First-principles data

Mg2IrO4 (C2221)
functional: DFT-r2SCAN
bulk modulus: 164 GPa